DFT results

compound, symmetry, case, observed, theory, remark, theoretical bandgap energy [eV]
orthorhombic AlTa3, Cmcm, "(010) facet, 4.7 Å thick film", "bulk AlTa3 (phase not stated): band gap = 0 eV (metallic, no gap)", r²SCAN+rVV10+SOC, -, 0.00
monoclinic Mo2S8SnW, Pm, -, -, DFT (LDA), -, 0.00
tetragonal F4In2Pb, I4/mmm, "sheet, 4 layers thick", -, DFT-HSE06, -, 1.40
cubic AuCuGaSc, F-43m, -, -, EV93, -, 0.00
LuScC3N6, R3, -, -, HSE12s, -, 4.78
monoclinic Br6MnV2, C2/m, -, -, rVV10, not the ground state, 0.32
tetragonal GeScSe, P4/nmm, -, -, DFT-HSE06, -, 0.00
zinc-blende CdSe, F-43m, "(110) surface, 8.6 Å film", "bulk CdSe (zincblende, F-43m): band gap = 1.7 eV (300 K)", DFT-PBEsol, -, 1.35
orthorhombic Al2Ni, Immm, "(100) facet, 7.8 Å thick film", -, DFT-HSE06, -, 0.00
trigonal Ge2NiPdPt2, P3m1, "(11-20) facet, 4.0 Å thick film", -, HISS, -, 0.00
LiMgInO3, Imm2, "(010) surface, 6.4 Å film", -, DFT-HSE06, -, 3.67
monoclinic Cu3Se2Tl, C2/m, "(110) facet, 11.1 Å thick film", -, HISS+SOC, -, 1.83